DFT results

Within r²SCAN, SrAuCuSi2 (I-4m2, No. 119) (uniaxial strain ∥ [001]: +1.6%, transverse dimensions constant) is found to have an electronic density of states near the Fermi level (within about 0.2 eV) of 0.298 states/eV per atom, an E(ε) − E(0) of 2.452 meV/atom and a longitudinal stress in uniaxial tension (+) or compression (−) of 2.638 GPa. Ag2InSn (Amm2, No. 38) was studied in HISS, where its electronic density of states near the Fermi level (within about 0.2 eV) equals 0.242 states/eV per atom and its avg. Fermi velocity v_F equals 11.18 10⁵ m/s. Within r²SCAN, LaAl2Si2 (P-3m1, No. 164) (keeping the MgAl2Si2 lattice) is found to have an electronic density of states near the Fermi level (within about 0.2 eV) of 0.318 states/eV per atom. SnTe2 (R-3m) (on the lattice of TiTe2) was studied in r2SCAN+D3(BJ), where its electronic density of states near the Fermi level (within about 0.2 eV) equals 0.581 states/eV per atom and its avg. Fermi velocity v_F equals 6.649 10⁵ m/s. Within HSE12s, hcp Ag (P63/mmc) (+6.75% shear strain between [0001] and [11-20]) is found to have an electronic density of states near the Fermi level (within about 0.2 eV) of 0.252 states/eV per atom, an avg. Fermi velocity v_F of 14.73 10⁵ m/s, an E(ε) − E(0) of 4.944 meV/atom and a shearing stress of 1.569 GPa. Within LDA, molybdenum digermanide (Fddd, No. 70) is found to have an electronic density of states near the Fermi level (within about 0.2 eV) of 0.158 states/eV per atom. Within HSE06, SrGa3 (R-3m) is found to have an electronic density of states near the Fermi level (within about 0.2 eV) of 0.286 states/eV per atom and an avg. Fermi velocity v_F of 8.220 10⁵ m/s. V4CoZn (P4/mmm) was studied in PBEsol, where its electronic density of states near the Fermi level (within about 0.2 eV) equals 1.163 states/eV per atom.